Simulation summary

We ran r2SCAN on stannic sulfate in P2$_1$/c and found that its K$_0$ is 53 GPa. When La$_2$GeS$_5$ in Pbam is calculated with HSE06, the calculated bandgap is 0.0 eV. We ran r²SCAN+rVV10 on Sr3Pd2Sb4 in C2/m and found that its maximum ρλ over the transport axes is 49.3 ×10⁻¹⁶ Ω m². When Ag$_3$Sr$_5$ in I4/mcm is calculated with r2SCAN, the average volume of strontium atoms by Bader partitioning is 26.6 Å3 and the average volume of silver atoms by Bader partitioning is 49.9 Å3. We ran r2SCAN on Hf$_4$CO in P2$_1$/c and found that its mean imaginary dielectric constant ε₂ due to interband transitions at wavelengths of 800 to 2500 nm is 28. We ran r²SCAN+rVV10 on Y2InAs in Cmcm and found that its modulus of rigidity is 36.6 GPa, its elastic modulus (E) is 93.7 GPa, its Poisson's ratio (μ) is 0.28, its D$_{calc}$ is 5.82 g/cm^3, its bulk modulus B is 70.5 GPa and its universal elastic anisotropy (A$_U$) is 1.9. We ran r2SCAN on Pt$_6$ZrHf in P4/mmm and found that its small-sphere absorption in water over the 400–700 nm range is 6.6 μm²/μm³ and its small-sphere absorption in water over the 700–1350 nm range is 1.3 μm²/μm³. When DyReB4 in Pbam is calculated with r2SCAN, the ε$_2$^inter(3 eV) is 13 and the ε$_2$^inter(5 eV) is 11. We ran r2SCAN on Hf4NbSn3 in I4/mcm and found that its electron occupation of the 5d subshell per hafnium atom is 3.1, its DOS-weighted average of E − E$_F$ over occupied Hf 5d states is -1.86 eV, its electron occupation of the 4d subshell per niobium atom is 4.3, its DOS-weighted average of E − E$_F$ over occupied Nb 4d states is -1.79 eV, its electron occupation of the 5s subshell per tin atom is 1.2 and its DOS-weighted average of E − E$_F$ over occupied Sn 5s states is -8.23 eV. We ran r²SCAN+rVV10 on NbAtCl$_3$ in Immm and found that its first-neighbor distance r(Nb–Cl) is 2.32 Å and its first-neighbor distance r(Nb–At) is 2.84 Å. We ran HSE06 on CaTi(SO4)3 in R3c and found that its calculated minimum direct band gap is 4.04 eV and its calculated band gap with SOC is 4.03 eV. We ran r2SCAN on Cu3ZnTe4 in P-43m and found that its bare conduction-electron plasma energy E$_p$ is 4.06 eV, its lowest bulk plasmon energy is 2.15 eV, its transparency window width above the plasmon energy is 0.00 eV, its LSPR quality factor −ε′/ε″ (λ = 633 nm) is 1.4, its solar absorptance of an opaque sample is 42 % and its fraction of daylight transmitted by a 10-nm-thick film is 85 %. When IrFe$_7$ in P4/mmm is calculated with r2SCAN, the net magnetic moment μ is 2.5 μB/atom. When Pb$_5$P$_3$O$_{12}$I in P6$_3$/m is calculated with r2SCAN, the electron occupation of the 6s subshell per lead atom is 1.9, the centre of gravity of the occupied Pb 6s states with respect to the top of the valence band is -6.20 eV, the electron occupation of the 6p subshell per lead atom is 0.9, the centre of gravity of the occupied Pb 6p states with respect to the top of the valence band is -4.22 eV, the electron occupation of the 3p subshell per phosphorus atom is 1.0 and the centre of gravity of the occupied P 3p states with respect to the top of the valence band is -5.88 eV. When Y3InTe6 in Cmc21 is calculated with r²SCAN+rVV10 shifted to the HSE06 gap, the refractive index n (λ → ∞) is 2.99, the high-frequency dielectric constant ε$_∞$ is 8.95, the 589 nm refractive index is 3.54, the Δn (long-wavelength limit) is 0.121, the Δn(589 nm) is 0.293 and the photon energy hν at the 1 per micron onset of direct absorption is 1.71 eV. We ran r2SCAN on InAgY$_6$ in I4/mmm and found that its electron occupation of the 4d subshell per yttrium atom is 2.0, its DOS-weighted average of E − E$_F$ over occupied Y 4d states is -1.04 eV, its electron occupation of the 4d subshell per silver atom is 9.8, its DOS-weighted average of E − E$_F$ over occupied Ag 4d states is -4.83 eV, its electron occupation of the 5s subshell per indium atom is 1.2 and its DOS-weighted average of E − E$_F$ over occupied In 5s states is -5.67 eV.